{"compound": "V_O at the 180° domain wall parallel to (010) in the polar orthorhombic Pca2₁ phase of HfO₂", "system": "sign-flipped tetragonal distortion, zero polar-layer shift, Pbca-like at the wall, q = +1, defect at x = 0.25, y = 0.75, z = 0.25 of the nonpolar parent cell, 3-fold O site, areal density 1/(53 Å²) on the wall, wall migration with oxygen passing through the plane of cations", "method": "HSE06 on r²SCAN+rVV10 geometries", "remark": "not checked against measurements", "barrier for the same area of wall without the defect [eV]": 0.930}
{"compound": "Ru₂LaAs₂", "space_group": "I4/mmm", "system": "at the r2SCAN equilibrium geometry", "method": "PBEsol + Boltzmann transport with a constant relaxation time", "remark": "the same calculation in r2SCAN missed its lab check on Hall coefficients for a constant mean free path; so anisotropic that a polycrystal's value can lie far from the mean", "ordinary weak-field Hall coefficient at 295 K (negative if electron-like) (field along a) [×10⁻¹⁰ m³/C]": 2.10, "ordinary weak-field Hall coefficient at 295 K (negative if electron-like) (field along c) [×10⁻¹⁰ m³/C]": -4.84, "ordinary weak-field Hall coefficient at 295 K (negative if electron-like) (averaged over directions) [×10⁻¹⁰ m³/C]": -0.217}
{"compound": "hydrogen-terminated silicon (110) surface with one H atom on each topmost Si", "system": "reaction PH2(tBu) → PH(tBu)* + H* (opening one of the surface's Si-Si bonds; PH2(tBu) = (tert-butyl)phosphine), in-plane cell area 1.25 nm²", "method": "HSE06-D3(BJ)//r²SCAN+rVV10", "remark": "not checked against measurements", "reaction energy (from the separated reactants to the adsorbed products) [eV]": 0.05}
{"compound": "low-density a-InGaZnO₄ (ρ = 4.75 g/cm³)", "system": "O atom (bonded to 2 In, 1 Ga and 1 Zn; 3.04 Å from the defect) at interstitial H (charge +1; as a hydroxyl; nearest metals Zn at 2.3 Å, Zn at 2.4 Å, In at 2.6 Å, Zn at 2.7 Å and Ga at 2.9 Å)", "method": "LAK on r²SCAN geometries", "remark": "such values missed their lab check; a learned potential made the glass", "quadrupole coupling C_Q of ¹⁷O [MHz]": 3.64}
{"compound": "dissociative electron capture by Ta(SiH₃)Cl₄ in the gas phase giving TaCl₄ + SiH₃⁻", "method": "ωB97M-V//ωB97X-D3(BJ)", "remark": "not checked against measurements", "thermochemical threshold energy at 0 K [eV]": 0.41}
{"compound": "h-BN-like AlN constrained to flat layers with 16.7% cation-site B forming continuous columns along [0001]", "system": "Al₄₀B₈N₄₈ supercell, cell shape and volume relaxed to zero stress", "method": "PBEsol", "remark": "not checked against measurements", "energy relative to the wurtzite phase [meV per formula unit]": 357.8}
{"compound": "MoCl₅* → MoCl₄* + Cl* on Mo(110) already carrying 10.7 × 10¹⁴ O adatoms/cm²", "system": "slab cell with a surface area of 1.12 nm²", "method": "RPBE//rev-vdW-DF2", "remark": "this method puts whole depositions too far uphill; the layer rearranges into a higher form than its reference, and a lower one may exist; it may split as it lands; a ligand has nearly left the adsorbed molecule; the layer has a lower arrangement that the search missed", "reaction energy (each species adsorbed separately) [eV]": -1.37}
{"compound": "intermediate in the aqueous cleavage of the Si-O bond of Si(CH2NH2)(OH)2-OSiH3 (a cluster model of a low-k film or a silane's monolayer) by acid hydrolysis with H3O⁺", "system": "3 further explicit waters, etchant at 1 mol/L, associative path; at this point: adduct", "method": "ωB97M-V/SMD//B3LYP-D4", "Si-O Wiberg bond order (bond to the leaving group)": 0.53, "intrinsic atomic orbital charge on the central Si [e]": 1.78, "intrinsic atomic orbital charge on the leaving O [e]": -1.04}
{"compound": "reaction Ta(N(CH3)2)3(NH3)* → Ta(N(CH3)2)3(NH2)* + H* on N-terminated ε-TaN(10-11)", "method": "rev-vdW-DF2", "remark": "this method missed its lab check", "activation barrier from the adsorbed reactant [eV]": 0.47}
{"compound": "zinc blende aluminum phosphide", "space_group": "F4̄3m", "system": "F_P defect, charge state +2, off-center F, free-carrier scattering neglected, defect concentration 1×10²⁰ cm⁻³", "method": "r²SCAN + T-matrix and Boltzmann transport", "remark": "this method missed its lab check on dopants that give free carriers; the defect's scattering is probably a little low", "reduction of the lattice thermal conductivity at 300 K [%]": 61, "added thermal resistivity at 300 K [m K/kW]": 15}
{"compound": "gas-phase reaction HfCpCl3 + SiH3OSiOSiH3 → Hf(SiCl(OSiH3)2)CpCl2", "system": "second reactant: a molecular model of a twofold Si, which is a silylene; surface modeled: silica", "method": "PW6B95-D3(BJ)//ωB97X-D3(BJ)", "remark": "not checked against measurements; another of the model's groups binds in the highest saddle, which may lie too low", "transition-state enthalpy at 298 K (relative to the separated reactants, singlet path, step 1 of 2) [kJ/mol]": -48.7}
{"compound": "gas-phase EI fragmentation pathway PH₂(OH) + e⁻ → PH(OH) + H⁺ + 2e⁻", "method": "ωB97M-V//ωB97X-D3(BJ)", "remark": "not checked against measurements", "thermochemical threshold energy at 0 K [eV]": 16.71}
{"compound": "cubic BAs", "space_group": "F-43m", "system": "H on As's site, neutral, H relaxed off the site, 1e20 defects/cm³", "method": "HSE06 (partly with r²SCAN force constants) + T-matrix and Boltzmann transport", "remark": "the same calculation in r2SCAN missed its lab check; from a small supercell, whose images affect the defect strongly", "lattice thermal conductivity at 200 K [W/(m K)]": 140, "lattice thermal conductivity at 400 K [W/(m K)]": 86.6, "lattice thermal conductivity at 600 K [W/(m K)]": 69.6}
{"compound": "α-cristobalite SiO2(101) with 4.9 single silanols per nm²", "system": "reaction O-Co(C5H5)* + H2O → O-Co(OH)* + CpH (co-reactant's ligand exchange; following O-H* + CoCp2 → O-Co(C5H5)* + CpH; the grafted Co is bonded to one O and one OH of the surface), 1.63 nm² cell", "method": "ωB97M-V//r²SCAN+rVV10", "remark": "r2SCAN+rVV10 missed its lab check on barriers; a spin crossing wasn't calculated; the reference surface isn't in its lowest form; the reference surface relaxed to a lower form", "transition-state energy (relative to the separated reactants) [eV]": 0.54, "reverse barrier (from the adsorbed products) [eV]": 0.46}
{"compound": "Mg-decorated Σ5 (310)[001] symmetric tilt GB in face-centred cubic Cu", "system": "occupying Cu lattice sites, 4.95 solutes per nm²", "method": "LAK + Landauer transport", "remark": "the same calculation in r2SCAN missed its lab check on pure metals' clean boundaries; may not be converged", "specific resistance added to the clean boundary's [fΩ m²]": -0.001, "specific resistance [fΩ m²]": 0.156, "mean electron reflection probability [%]": 15.1, "Landauer conductance per area [×10¹⁵ S/m²]": 0.9700}
{"compound": "bare Ru(0001)", "system": "(2,4-dimethylpentadienyl)(ethylcyclopentadienyl)ruthenium adsorbed on a full inhibitor layer of butanal (bound by butanal → C4H7O* + ½ H2; 3.8 per nm²), less one molecule per cell,, 1.57 nm² cell", "method": "r²SCAN+rVV10", "shortest distance from the molecule's C to an inhibitor's H [Å]": 2.55, "height of the precursor's Ru above the undisturbed layer's top heavy atom [Å]": 1.5, "net Bader charge of the adsorbed molecule [e]": 0.03}